First-principles data

Li₂HfCl₄F₂ (I4/mmm)
functional: r2SCAN+rVV10
density ρ: 3.16 g/cm³
ΔE vs. competing phases: 115 meV/atom
atomisation energy per atom: 4.47 eV per atom

LuAgOTe (P4/nmm)
functional: r2SCAN+rVV10
density ρ: 9.12 g/cm³
atomisation energy per atom: 5.26 eV per atom

Li2CaCd4P4 (R-3m)
functional: r²SCAN
density ρ: 4.59 g/cm³
atomisation energy per atom: 2.72 eV per atom

TlMnSe2 (R-3m)
functional: r²SCAN
density ρ: 7.25 g/cm³
ΔE vs. competing phases: -1 meV/atom
atomisation energy per atom: 3.26 eV per atom
DOS at EF: 0.32 per eV per atom

LiSnTa₂S₄ (P3̄m1)
functional: r2SCAN+rVV10
density ρ: 7.16 g/cm³
ΔE vs. competing phases: 60 meV/atom
atomisation energy per atom: 5.43 eV per atom
DOS at EF: 0.20 per eV per atom

Tl₂BrCl (Fm3̄m)
functional: r2SCAN+rVV10
density ρ: 7.49 g/cm³
ΔE vs. competing phases: 6 meV/atom
atomisation energy per atom: 2.95 eV per atom

BiOF (P6̄2m)
functional: r²SCAN
density ρ: 9.79 g/cm³
ΔE vs. competing phases: 194 meV/atom
atomisation energy per atom: 3.75 eV per atom
experiment: BiOF (zavaritskite, P4/nmm): density 9.21 g/cm³ (calculated from X-ray cell)

GdNi₄Si (Cmmm)
functional: r²SCAN
density ρ: 8.66 g/cm³
ΔE vs. competing phases: -52 meV/atom
atomisation energy per atom: 5.11 eV per atom
DOS at EF: 0.60 per eV per atom

TlBC₄N₄ (I4₁/a)
functional: r2SCAN+rVV10
density ρ: 3.14 g/cm³
ΔE vs. competing phases: 510 meV/atom
atomisation energy per atom: 5.65 eV per atom
experiment: density 2.895 g/cm³ (tetragonal, calculated from X-ray cell)

IrB (P6₃/mmc)
functional: r²SCAN
density ρ: 16.19 g/cm³
ΔE vs. competing phases: 36 meV/atom
atomisation energy per atom: 6.88 eV per atom
DOS at EF: 0.14 per eV per atom

cubic Rb₂Te
functional: GGA-PBE
density ρ: 3.12 g/cm³
atomisation energy per atom: 2.33 eV per atom
experiment: Rb2Te (phase not stated): density 3.62 g/cm³ (pycnometric)

Fe₅Co₂P (I4/mmm)
functional: r²SCAN
density ρ: 7.76 g/cm³
ΔE vs. competing phases: 141 meV/atom
atomisation energy per atom: 4.62 eV per atom
DOS at EF: 0.49 per eV per atom

Lu(OH)3 (Cc)
functional: r2SCAN+D4
density ρ: 5.76 g/cm³

UMn₄P₂ (P4₂/mnm)
functional: r2SCAN+rVV10
density ρ: 8.34 g/cm³
ΔE vs. competing phases: -23 meV/atom
atomisation energy per atom: 4.50 eV per atom
DOS at EF: 0.76 per eV per atom

FeNiGa (P6₃/mmc)
functional: r²SCAN
density ρ: 8.39 g/cm³
atomisation energy per atom: 4.25 eV per atom
DOS at EF: 0.708 per eV per atom

V2Pt (I4/mmm)
functional: GGA-PBE
density ρ: 11.55 g/cm³
ΔE vs. competing phases: 204 meV/atom
atomisation energy per atom: 5.71 eV per atom
DOS at EF: 1.75 per eV per atom

AuAlO₂ (I4₁/a)
functional: r2SCAN+rVV10
density ρ: 7.96 g/cm³
ΔE vs. competing phases: 451 meV/atom
atomisation energy per atom: 5.01 eV per atom

K₂PtSe₂ (Immm)
functional: rev-vdW-DF2
density ρ: 5.36 g/cm³
ΔE vs. competing phases: -88 meV/atom

LiNbO3-type MgTiO₃ (R3c)
functional: GGA-PBE
density ρ: 3.80 g/cm³
atomisation energy per atom: 6.16 eV per atom
experiment: MgTiO3 (hexagonal, R-3): density 3.85 g/cm³ (298 K)

Fe₃O₂(BO₃) (P2/m)
functional: r2SCAN+U
density ρ: 4.75 g/cm³
ΔE vs. competing phases: -27 meV/atom
experiment: Fe3O2(BO3) (paigeite, Pbam): density 4.7 g/cm³

ScAgSi (P-62m)
functional: r²SCAN
density ρ: 5.68 g/cm³
ΔE vs. competing phases: 14 meV/atom
atomisation energy per atom: 4.42 eV per atom
DOS at EF: 0.18 per eV per atom

TaNbS (P4/nmm)
functional: r2SCAN+rVV10
density ρ: 10.03 g/cm³
atomisation energy per atom: 6.85 eV per atom
DOS at EF: 0.59 per eV per atom

Cs3Sr2MgBi3 (Cmme)
functional: r2SCAN+rVV10
density ρ: 5.00 g/cm³
atomisation energy per atom: 2.55 eV per atom

Pb₃Pa₂O₈ (I4/mmm)
functional: r²SCAN
density ρ: 9.56 g/cm³
ΔE vs. competing phases: 34 meV/atom
atomisation energy per atom: 6.02 eV per atom